compound & system & theory & remark & change from the bulk in the spacing between cation layers 1 and 2 (counted from the surface, mean of both faces) [%] & change from the bulk in the spacing between cation layers 2 and 3 (counted from the surface, mean of both faces) [%] & change from the bulk in the spacing between cation layers 3 and 4 (counted from the surface, mean of both faces) [%] & change from the bulk in the spacing between cation layers 4 and 5 (counted from the surface, mean of both faces) [%] \\
\hline
freestanding (011)-oriented monoclinic ZrO$_2$ (P21/c) thin film with a thickness of 8 cation layers & with 1 × (O replaced by 2 Cl) on each face per 38 Å² cell & r²SCAN+rVV10 & not checked against measurements & -4.2 & 0.8 & -0.2 & 0.8 \\